## SnSeO (P3m1)
r²SCAN+D3(BJ) results
formation energy from the elements: -0.87 eV atom⁻¹

## MgLuCu2 (Fm-3m)
DFT (PBEsol) results
formation energy from the elements: -0.17 eV atom⁻¹

## Ga2Al2As3Sb (P3m1)
DFT (PBEsol) results
formation energy from the elements: -0.29 eV atom⁻¹

## Sr2Ir2GeSi (P4mm)
DFT (PBEsol) results
formation energy from the elements: -0.69 eV atom⁻¹

## Na3ClI2 (Imm2)
DFT-LDA results
remark: doubtful: it includes the strain energy of another functional's geometry
formation energy from the elements: -1.54 eV atom⁻¹

## HfZrCuAgSn4 (Pmm2)
MACE-MPA-0 (machine-learned potential) results
formation energy from the elements: -0.24 eV atom⁻¹

## CoNi4Ag3 (P4mm)
DFT (r2SCAN) results
remark: doubtful: it includes the strain energy of another functional's geometry
formation energy from the elements: 0.23 eV atom⁻¹

## Ni2Rh2Al5Si3 (Fmm2)
DFT (PBEsol) results
formation energy from the elements: -0.59 eV atom⁻¹